Simulation summary

formula & space group & method & result \\
\hline
CaLa2NiSr & P4/mmm & r2SCAN meta-GGA & electrons per atom (filled shells, La 5d) 2.5; band centre from the Fermi level (filled shells, La 5d) -1.33 eV; electrons per atom (filled shells, La 4f) 0.1; band centre from the Fermi level (filled shells, La 4f) -1.43 eV; electrons per atom (filled shells, Ni 3d) 8.9; band centre from the Fermi level (filled shells, Ni 3d) -2.34 eV \\
MnAmSbO6 & P-31c & r²SCAN+U shifted to the HSE06 gap & refractive index at long wavelengths 2.25; electronic permittivity 5.04; refractive index at 589 nm 2.49; birefringence at long wavelengths 0.032; birefringence at 589 nm 0.081; onset of direct absorption at 1 per μm 2.41 eV \\
Ca2PbZrO6 & R3 & HSE06 hybrid DFT & theoretical band gap 4.00 eV \\
Ir2TaV & P4/mmm & r2SCAN meta-GGA & bulk modulus 291 GPa \\
AgCuF8Sr2 & P-1 & r2SCAN meta-GGA & elastic constant (C45) -7.5 GPa; elastic constant (C46) 1.3 GPa; elastic constant (C56) -7.9 GPa \\
Ca2Ir2InAl3 & Cm & r2SCAN meta-GGA & states at Fermi level with spin-orbit coupling 0.46 per eV per atom \\
PtZr & Pnma & r2SCAN meta-GGA & colour CIELAB (L*) 76; colour CIELAB (a*) -1; colour CIELAB (b*) 6; colour CIELAB (C*) 6 \\
BiCoZr2 & P21/m & r2SCAN meta-GGA & bulk modulus 104 GPa \\
Ag2GeMnS4 & Pna21 & r2SCAN meta-GGA & mean Bader basin volume (Ag) 21.9 Å³; mean Bader basin volume (Mn) 14.2 Å³; mean Bader basin volume (Ge) 13.0 Å³; mean Bader basin volume (S) 26.5 Å³ \\
AuBaPdSn2 & P4/nmm & r2SCAN meta-GGA & electrons per atom (filled shells, Ba 5p) 6.0; band centre from the Fermi level (filled shells, Ba 5p) -13.70 eV; electrons per atom (filled shells, Pd 4d) 9.4; band centre from the Fermi level (filled shells, Pd 4d) -3.13 eV; electrons per atom (filled shells, Au 5d) 9.7; band centre from the Fermi level (filled shells, Au 5d) -4.94 eV \\
CuLa2Pt4Sb3 & P-4m2 & r2SCAN meta-GGA & permittivity at 633 nm (ε1) 4.0; permittivity at 633 nm (ε2) 16 \\
Al5Ge5V2 & Cmcm & r2SCAN meta-GGA & mean Bader basin volume (V) 11.3 Å³; mean Bader basin volume (Al) 9.5 Å³; mean Bader basin volume (Ge) 25.2 Å³ \\
Mg3Pd2Sr4 & C2/m & r2SCAN meta-GGA & field gradient Vzz (Pd) -4.99 ×10²¹ V/m²; field gradient's asymmetry (Pd) 0.87; quadrupole coupling size (Pd) 79.6 MHz; highest NQR line (Pd) 21.5 MHz \\
O28S8Sr2Ti & P21/c & r²SCAN shifted to the HSE06 gap & onset of direct absorption at 1 per μm 4.29 eV; theoretical onset above band gap 0.75 eV; onset of direct absorption at 10 per μm 4.52 eV; direct absorption at 589 nm 0.00 per μm; efficiency of an ideal solar cell 0.5 μm thick by direct absorption 0.1 % \\
Ba2CaPt & Pnna & r2SCAN meta-GGA & resistivity times mean free path along worst axis 95.5 ×10⁻¹⁶ Ω m² \\
BaBi2In & P4/nmm & r²SCAN+rVV10 & volume 34.8 Å³/atom \\
Cu2HfTiZr2 & P4mm & r2SCAN meta-GGA & reflectance (450 nm) 61 %; reflectance (550 nm) 59 %; reflectance (633 nm) 56 %; reflectance (650 nm) 58 % \\
PdTi2W & P4/mmm & r2SCAN meta-GGA & electrons per atom (filled shells, Ti 3d) 2.8; band centre from the Fermi level (filled shells, Ti 3d) -1.86 eV; electrons per atom (filled shells, W 5d) 5.3; band centre from the Fermi level (filled shells, W 5d) -1.72 eV; electrons per atom (filled shells, Pd 4d) 9.1; band centre from the Fermi level (filled shells, Pd 4d) -4.20 eV \\
LaPtTl & P-62m & r2SCAN meta-GGA & wavelength (dip in reflectance) 430 nm; reflectance (dip in reflectance) 41 % \\
LiO3Pu & Pnma & r2SCAN meta-GGA & mean electron mass 2.30 m_e \\
LaPt4Si12 & Im-3 & r2SCAN meta-GGA & states at Fermi level with spin-orbit coupling 0.54 per eV per atom; cohesive energy with spin-orbit coupling 5.19 eV/atom \\
C2CuGaTi4 & P-6m2 & r2SCAN meta-GGA & states at the Fermi level 0.52 per eV per atom \\
AuInNiSc & F-43m & r2SCAN meta-GGA & permittivity at 633 nm (ε1) -4.6; permittivity at 633 nm (ε2) 11 \\
CCrV & P3m1 & r2SCAN meta-GGA & resistivity times mean free path along worst axis 13.1 ×10⁻¹⁶ Ω m² \\